First-principles data

With r2SCAN+rVV10, we obtain for the band of the Hf-N stretch of N bonded to two C and Hf (mixed with the skeletal bend at N bonded to two C and Hf; one mode per cell) at the reacting site after the step O-H* + O-Hf(C5H5)(NMe2)2* → (O)2Hf(C5H5)(NMe2)* + HNMe2 (earlier: HfCp(NMe2)3 binds at O-H and loses NMe2 as HNMe2) on amorphous SiO2 surface with 4.1 OH groups per nm² (A_cell = 1.5 nm²) (remark: one small patch, and a learned potential made the glass; the product may have lower forms; less sure, as it couples to atoms that were held) an assigned motion's contribution to the vibrational band of 46 %.